We ran HSEsol on K2AlInTe4 (I-42m) (remark: doubtful: it includes the strain energy of another functional's geometry) and found that its E$_{mix}$ (ref. KInTe$_{2}$ and KAlTe$_{2}$, both I4/mcm) is 2.333 meV atom⁻¹.